Computed values

- monoclinic hafnium oxide in P2₁/c, monoclinic, Lu-Cu pair (Lu(Hf)–Cuᵢ), charge -1, spin 1/2, about C1 symmetry, nucleus: O with 4 Hf at 2.11 to 2.30 Å, 2.87 Å from the atom with the most spin: PBEsol on HSE06 geometries (remark: this charge is never the stable one) isotropic ¹⁷O HFCC -9.74 MHz, electron–nuclear dipolar coupling constant T for ¹⁷O (A∥ = A_iso + 2T) -6.99 MHz, ¹⁷O quadrupole coupling constant -0.42 MHz, local spin population from Voronoi analysis 0.061 electrons
- layered hexagonal (held flat) AlN with Mg on 6.25% of the cation sites and compensating vacancies on 2.08% of the N sites, stress-free, one quasi-random Al45Mg3N47 cell: DFT-r2SCAN (remark: the same calculation in HSE06 missed its lab check) calculated VBM–CBM gap (counting any defect levels) 1.44 eV